## monoclinic MgSnAs₂O₈ [C2/m]
PBEsol results
average volume per atom: 12.4 Å³ per atom

## monoclinic La₃Al₁₅Hf₅O₃₇ [Cc]
PBEsol results
remark: doubtful: the cell isn't fully relaxed
arithmetic mean of the Voigt and Reuss shear moduli: 68.82 GPa
Young's modulus E in the Hill approximation: 176.2 GPa
Poisson's ratio (Voigt–Reuss–Hill average): 0.280
aggregate compressional wave velocity VP: 6.230 km s⁻¹
transverse elastic wave velocity in the polycrystal: 3.443 km s⁻¹

## monoclinic NiZn₁₃ [C2/m]
vdW-DF-cx results
electronic DOS in a window of about ±0.4 eV centered on the Fermi energy: 0.235 states/eV per atom

## trigonal Cd₂MnO₃ [P-3m1]
PBEsol+DMFT results
largest long-lived d-shell local moment in the paramagnetic state: 4.847 μ_B
largest instantaneous d-shell magnetic moment: 4.862 μ_B

## rhombohedral Zn₃Al₂O₆ [R3m]
rigid-ion Morse (force field) results
C44: 45.67 GPa
Poisson's ratio (Voigt–Reuss–Hill average): 0.405
aggregate compressional wave velocity VP: 7.028 km s⁻¹
transverse elastic wave velocity in the polycrystal: 2.808 km s⁻¹
Debye temperature (elastic): 435.0 K

## Ag2GeTe3 [Cmc21], -4.5% biaxial strain in the (100) plane, other dimensions held
SCAN0 results
theoretical band-gap energy: 1.62 eV
lab value: unstrained Ag2GeTe3 (phase not stated): band gap 0.25 eV (existence of the compound disputed)

## tetragonal KAgH₃ [I4/mmm]
PET-OMat-S (machine-learned potential) results
arithmetic mean of the Voigt and Reuss shear moduli: 12.96 GPa
Young's modulus E in the Hill approximation: 30.53 GPa
C11: 37.14 GPa
C12: 1.79 GPa
C13: 8.49 GPa
C33: 30.54 GPa

## rhombohedral AgHoO₂ [R-3m]
SevenNet-0 (machine-learned potential) results
remark: not the ground state; without LO-TO splitting
ω_max(Γ): 483 cm-1

## rhombohedral GST427 [R-3m]
rev-vdW-DF2 results
average volume per atom: 29.1 Å³ per atom

## orthorhombic YCo [Cmcm]
PBEsol results
average volume per atom: 19.2 Å³ per atom

## CrRu2MgZn [Pmmn], +2.25% biaxial strain in the (100) plane, other dimensions held
r2SCAN results
theoretical band-gap energy: 0.00 eV

## orthorhombic BaSrZr₂O₆ [Amm2]
MACE-MPA-0 (machine-learned potential) results
lowest optical phonon frequency at Γ (imaginary shown as negative): -38.99 cm-1

## ZnTiBr6 [Fm-3m]
PBEsol results
remark: without LO-TO splitting
ω_max(Γ): 230 cm-1

## monoclinic Ca₂Ti₂SnO₈ [C2/m], -1.5% uniaxial strain along [001]
r²SCAN+D3(BJ)-ATM results
average volume per atom: 12.7 Å³ per atom

## trigonal TiCo₂IrSi₅ [P3m1], -1% biaxial strain in the (0001) plane
rSCAN results
electronic DOS in a window of about ±0.2 eV centered on the Fermi energy: 0.511 states/eV per atom

## tetragonal Pb₂Hg₂ZnTe₅ [I-4m2]
PBEsol results
electron effective mass: 0.40 mₑ

## tetragonal PdAu₆Al [P4/mmm]
MACE-MPA-0 (machine-learned potential) results
average volume per atom: 17.3 Å³ per atom

## cubic MoMnIrGe [F-43m]
LDA results
bulk modulus: 265 GPa

## monoclinic In₂Sb₂S₃Te₃ [P2/m]
r²SCAN+D3(BJ) results
formation energy per atom: -0.37 eV per atom

## Zr3Pt2NiGe3 [P3m1], -0.5% biaxial strain in the (11-20) plane
DSH+SOC results
theoretical band-gap energy: 0.85 eV

## MoZrSnSe6 [P312]
r2SCAN results
theoretical band-gap energy: 0.00 eV

## Cr5Ir [P4/mmm], +3% biaxial strain in the (001) plane, other dimensions held
OFR2 results
remark: doubtful
net magnetic moment μ: 0.41 μB per atom

## orthorhombic Co₂BC₃ [Fmmm]
PBEsol results
remark: doubtful
spin polarisation in the vicinity of the Fermi level: -7.87 %
highest spin moment of any atom: 0.219 μ_B

## cubic KCdF3 [Pm-3m]
PBEsol results
median energy of optical transitions: 12.24 eV